We ran RPBE//r2SCAN+rVV10 on Br adsorbed on clean Mo(211), coverage 12.4 nm⁻² (A = 0.97 nm² per surface cell) (remark: a rebuilt layer, which a real surface needn't reach; r2SCAN+rVV10 missed its lab check on level shifts; r2SCAN+rVV10's magnetism here may be an artefact) and found that its E_vac − EF is 5.54 eV and its change in surface work function compared with the surface before modification is 1.60 eV.
When the reaction Ni(tmeda)Cl2(g) + BH3(g) → Ni(s) + BHCl2(g) + 2 C2H2(g) + 2 HCN(g) + 6 H2(g) (tmeda: tetramethylethylenediamine) is calculated with ωB97M(2) with measured sublimation enthalpies (remark: the same calculation in ωB97M-V missed its lab check), the change in enthalpy on reaction, ΔH, at 298 K is 7.77 eV.
When a-Ga2O3 with interstitial O (site whose q = 0 relaxed structure is a peroxide, Ga–O distances 1.95 and 1.97 Å to one O and 1.91 and 2.03 Å to its partner, n-type limit with EF at the CBM, ½O2 reservoir) is calculated with DD-PBE0 (remark: a learned potential made the glass; not checked against measurements, and a related check on crystals missed; one site in one model; includes a lasting rearrangement of the glass), the defect formation energy E^f[X^q] for q = -2 is -3.44 eV.
When the Ba-Si pair (Ba_Hf–Si_Hf) in monoclinic hafnium(IV) oxide (most stable configuration of each charge state) is calculated with hybrid DFT (HSE06) (remark: not checked against measurements), the lowest principal value of the force dipole tensor at defect charge q = -2, Fermi level at the top of the valence band (positive when it dilates the crystal) is 0.3 eV, the elastic dipole P_mid (intermediate eigenvalue, positive for outward expansion of the crystal), charge -2, EF = VBM is 10.3 eV and the P_max(q = -2, EF = E_VBM), largest eigenvalue of the elastic dipole tensor (positive = expansion) is 31.4 eV.
We ran DLPNO-CCSD(T)/CBS//B3LYP-D4 plus ωB97M-V/SMD solvation on aqueous-phase Si–O bond cleavage by H2O in a Si(CH3)(OH)2-OSiH3 cluster model of low-k organosilicate glass (1 additional explicit water molecule(s), neat water, direct mechanism without adduct) (remark: this method missed its lab check; the change with temperature is unreliable) and found that its log₁₀(k_TST/s⁻¹) per bond (pure H₂O, 80 °C) is -8.8 and its log₁₀(k_TST/s⁻¹) per bond (pure H₂O, 160 °C) is -6.3.
We ran ωB97M-V/SMD//B3LYP-D4 on the first intermediate of Si-N bond cleavage by HF in the silicon nitride cluster model SiF3-NHSi(NH2)3 in water (3 further explicit waters, etchant at 1 mol/L, associative path; at this point: adduct) and found that its WBI(Si–N_leaving) is 0.75, its IAO partial charge of the central Si is 2.00 e and its net atomic charge of the leaving N from IAO population analysis is -1.20 e.
When a Ga atom (bonded to 5 O; 3.78 Å from the defect) at interstitial H (charge -1; as H on metal; nearest metals Ga at 1.7 Å, Zn at 1.9 Å, Zn at 2.6 Å, Ga at 3.1 Å and Ga at 3.3 Å) in amorphous In-Ga-Zn oxide (In:Ga:Zn = 1:4:1) is calculated with HSE06 on r2SCAN geometries (remark: such values missed their lab check; a learned potential made the glass; usually not the lowest form at this charge), the ⁷¹Ga C_Q is 16.3 MHz.
When SiH3CH3(a) → SiH2CH3(a) + H(a) on Si-terminated TaSi2(10-12) predosed to a coverage of 17.7 Ta atoms/nm² (lateral cell area: 1.53 nm²) is calculated with optB88-vdW//rev-vdW-DF2 (remark: the same calculation in rev-vdW-DF2 missed its lab check on clean surfaces' barriers; it may split as it lands; the layer has a lower arrangement that the search missed; further bonds break past the saddle), the energy barrier for the surface reaction from the adsorbed initial state is 0.36 eV.
We ran HSE06 (partly with r2SCAN force constants) + T-matrix on a Mg atom occupying a B lattice site (Mg_B) in cubic boron monoarsenide (in the q = -1 charge state) (remark: not checked against measurements) and found that its first (lowest) phonon-scattering resonance frequency, from phase shifts, whether sharp or broad is 3.3 THz.
When an ordered monolayer of the carboxylic acid C8H8O2 (R-COOH → RCOO* + ½ H2, R = benzyl) on bare (0001)-oriented cobalt surface (3.17 molecules/nm², 1 per cell) is calculated with r2SCAN+rVV10 on rev-vdW-DF2 geometries (remark: not checked against measurements), the energy change per molecule on reaction of the gas with the uncoated surface (negative if energy is released) is -1.55 eV and the work function of the bare surface is 5.14 eV.
We ran rev-vdW-DF2 on an ordered monolayer of the sulfonic acid C10H5F17O3S (R-SO3H → RSO3* + H*, R = 1H,1H,2H,2H-perfluorodecyl, H* on a surface anion) on pristine m-ZrO2(-111) (2.25 molecules/nm², 1 per cell) (remark: this kind of calculation missed its lab check; such changes were mostly too negative) and found that its work function shift ΔΦ on coating (vacuum-level step, excluding band bending) is -0.09 eV.
When the etch step (*NH)SiF3 + HF(g) → *NH2 + SiF4(g) (HF breaking the last Si-N back bond) on α-cristobalite SiO2(101) with 4.9 single silanols per nm² (1.63 nm² cell) is calculated with r2SCAN+rVV10 (remark: the reference surface relaxed to a lower form), the ZPE correction to E_ads (before reaction) is 0.09 eV and the ΔZPE of reaction (isolated reactants to isolated products) is 0.08 eV.
When Au on Ti's site in rutile TiO2 (P42/mnm) (net spin 0 μB at charge -1 and 1 μB at charge -2) is calculated with DD-r2SCAN + one-dimensional multiphonon theory with HSE06 coupling (remark: depends on the cell's size; the host also self-traps holes; a lower state was found; other routes probably dominate; depends on where the coupling is taken; such values missed their lab check badly, and real capture can be far faster), the hole trapping cross-section at room temperature, direct multiphonon mechanism, trap charge -2 before capture is 1.5e-23 cm².
When the short-circuited Ru(0001)/Pca2_1-HfO2(111)/Ru(0001) heterostructure (6 cation planes thick, hcp Ru strained to fit the film, abrupt single-domain model, polarization counted from cubic fluorite, with 1/2 F added for each outermost cation at its top interface, polarized away from the top interface) is calculated with PBEsol on r2SCAN+rVV10 geometries (remark: not checked against measurements), the normal component of the electric field within the film (negative if directed against the polarisation) is -1.6 MV/cm.
When Co_Al at the Σ5 (310)[001] STGB of CsCl-type RhAl (A = 0.84 nm² per solute) is calculated with DFT (r2SCAN) (remark: not checked against measurements), the Rice-Wang change in work of separation per solute atom, solute at its most stable site on either fracture surface (negative if embrittling) is 0.41 eV, the ΔW_sep per unit area with the solute on its preferred fracture surface, at the most stable site is 0.08 J/m² and the free-surface segregation energy ΔE_seg^FS in RhAl, relative to the solute on a substitutional bulk site, for the most stable site on either fracture surface (negative = segregation favored) is 0.14 eV.
We ran LAK on r2SCAN geometries on an O atom (neighbours Ga at 1.93 Å (which has 5 O), Ga at 1.99 Å (5 O), In at 2.26 Å (6 O), In at 2.27 Å (6 O); 1.67 Å from the defect) at an O vacancy (charge +2; the missing O was bonded to 3 Ga; nearest metals Ga at 1.6 Å, Ga at 2.1 Å, Ga at 2.7 Å, Ga at 2.7 Å and In at 3.2 Å) in a-InGaZnO4 model prepared by cooling at 3 K/ps (remark: such values missed their lab check; a learned potential made the glass; includes a lasting rearrangement of the glass) and found that its NQCC C_Q for ¹⁷O is 3.01 MHz and its EFG asymmetry parameter η is 0.53.